Computed values

When the Fe4Ni5Zn (001) surface (Pmmm) is calculated with the study of a molecule's splitting in DFT (r2SCAN, on a path from the gas that only a learned potential relaxed) (remark: on the Ni side of (001)), the H2S dissociation barrier starting from the gas-phase molecule at the r2SCAN level is 0.00 eV.

When the La2Pt6Al (0001) surface (R-3m) is calculated with r²SCAN (remark: on (0001), with the saddle 0.65 eV below the gas), the H2S dissociation barrier starting from the gas-phase molecule at the r2SCAN level is 0.00 eV.

We ran r²SCAN on the α-MgPd3 (114) surface (remark: on (114), with the saddle 0.71 eV below the gas) and found that its H2S dissociation barrier starting from the gas-phase molecule at the r2SCAN level is 0.00 eV.

We ran r²SCAN on the PdGeSb (001) surface (Pbca) (remark: on (001), S next to Ge, H to Pd) and found that its H2S dissociation barrier starting from the gas-phase molecule at the r2SCAN level is 0.16 eV, its dissociation barrier of adsorbed H2S (r2SCAN) is 0.54 eV and its energy of the H2S dissociation transition state with the r2SCAN functional is 0.156 eV.

When the Sc6Ni5Ru (010) surface (Cmmm) is calculated with r²SCAN (remark: on (010)), the H2S dissociation barrier starting from the gas-phase molecule at the r2SCAN level is 0.00 eV.

When the (112) surface of ScPd5Ge (P4/mmm) is calculated with r²SCAN (remark: on (112), with the saddle 0.72 eV below the gas), the H2S dissociation barrier starting from the gas-phase molecule at the r2SCAN level is 0.00 eV.

We ran r²SCAN on the Mn3Pd7 (510) surface (C2/m) (remark: on (510)) and found that its H2S dissociation barrier starting from the gas-phase molecule at the r2SCAN level is 0.00 eV.

When the VCo2Ni (0001) surface (R-3m) is calculated with r²SCAN (remark: on the VNi3 side of (0001), with the saddle 0.51 eV below the gas), the H2S dissociation barrier starting from the gas-phase molecule at the r2SCAN level is 0.00 eV.

When the (0001) surface of WNiP8 (P-31c) is calculated with r²SCAN (remark: on (0001), with the saddle 0.69 eV below the gas), the H2S dissociation barrier starting from the gas-phase molecule at the r2SCAN level is 0.00 eV.

We ran r²SCAN on the La2Pd4GaGe3 (103) surface (P4mm) (remark: on the second side of (103), with the saddle 0.51 eV below the gas) and found that its H2S dissociation barrier starting from the gas-phase molecule at the r2SCAN level is 0.00 eV.

We ran r²SCAN on the (001) surface of ScMg5Pd6 (P2/m) (remark: on (001), with the saddle 0.25 eV below the gas) and found that its H2S dissociation barrier starting from the gas-phase molecule at the r2SCAN level is 0.00 eV.

We ran r²SCAN on the NpPd8 (301) surface (I4/mmm) (remark: on (301), with the saddle 0.62 eV below the gas) and found that its H2S dissociation barrier starting from the gas-phase molecule at the r2SCAN level is 0.00 eV.

When the NiB (111) surface (Cmcm) is calculated with r²SCAN (remark: on (111), with the saddle 0.02 eV below the gas), the H2S dissociation barrier starting from the gas-phase molecule at the r2SCAN level is 0.00 eV.

We ran the study of a molecule's splitting in DFT (r2SCAN, on a path from the gas that only a learned potential relaxed) on the (001) surface of FeNi4Zn3 (P4/mmm) (remark: on the Ni side of (001)) and found that its H2S dissociation barrier starting from the gas-phase molecule at the r2SCAN level is 0.00 eV.

When the Zr7Pt3 (10-10) surface (P6_3mc) is calculated with r²SCAN (remark: on (10−10), with the saddle 0.96 eV below the gas), the H2S dissociation barrier starting from the gas-phase molecule at the r2SCAN level is 0.00 eV.

When the Y2Pt4AlSi3 (112) surface (P-4m2) is calculated with r²SCAN (remark: on (112), with the saddle 0.64 eV below the gas), the H2S dissociation barrier starting from the gas-phase molecule at the r2SCAN level is 0.00 eV.

When the (111) surface of CoPt3 (Pm-3m) is calculated with the study of a molecule's splitting in DFT (r2SCAN, on a path from the gas that only a learned potential relaxed) (remark: on (111)), the H2S dissociation barrier starting from the gas-phase molecule at the r2SCAN level is 0.00 eV.

We ran r²SCAN on the CaPdIn (101) surface (Pnma) (remark: on (101), with the saddle 0.54 eV below the gas) and found that its H2S dissociation barrier starting from the gas-phase molecule at the r2SCAN level is 0.00 eV.

We ran r²SCAN on the Pt3Be2Zn (001) surface (P4/mmm) (remark: on (001), with the saddle 0.21 eV below the gas) and found that its H2S dissociation barrier starting from the gas-phase molecule at the r2SCAN level is 0.00 eV.

When the (201) surface of Pd2Au5Zn (Pbam) is calculated with r²SCAN (remark: on (201), with the saddle 0.18 eV below the gas), the H2S dissociation barrier starting from the gas-phase molecule at the r2SCAN level is 0.00 eV.

We ran r²SCAN on the CaPd5Ge2 (100) surface (I4/mmm) (remark: on (100), with the saddle 0.57 eV below the gas) and found that its H2S dissociation barrier starting from the gas-phase molecule at the r2SCAN level is 0.00 eV.

We ran r²SCAN on the CoPt8 (301) surface (I4/mmm) (remark: on (301), with the saddle 0.78 eV below the gas) and found that its H2S dissociation barrier starting from the gas-phase molecule at the r2SCAN level is 0.00 eV.

When the YPt3P (111) surface (P4mm) is calculated with r²SCAN (remark: on the Pt side of (111), with the saddle 0.75 eV below the gas), the H2S dissociation barrier starting from the gas-phase molecule at the r2SCAN level is 0.00 eV.

When the (11-21) surface of WNiP (P-62m) is calculated with r²SCAN (remark: on the NiP side of (11−21), with the saddle 0.96 eV below the gas), the H2S dissociation barrier starting from the gas-phase molecule at the r2SCAN level is 0.00 eV.

We ran r²SCAN on the NdNiAl4 (010) surface (Cmcm) (remark: on (010), with the saddle 0.60 eV below the gas) and found that its H2S dissociation barrier starting from the gas-phase molecule at the r2SCAN level is 0.00 eV.

When the LaNiIn4 (112) surface (Cmcm) is calculated with r²SCAN (remark: on (112), with the saddle 0.59 eV below the gas), the H2S dissociation barrier starting from the gas-phase molecule at the r2SCAN level is 0.00 eV.

When the (001) surface of Pd5InAs (P4/mmm) is calculated with r²SCAN (remark: on (001), with the saddle 0.37 eV below the gas), the H2S dissociation barrier starting from the gas-phase molecule at the r2SCAN level is 0.00 eV.

We ran r²SCAN on the BaPd2Bi2 (100) surface (P2_1/m) (remark: on (100), with the saddle 0.66 eV below the gas) and found that its H2S dissociation barrier starting from the gas-phase molecule at the r2SCAN level is 0.00 eV.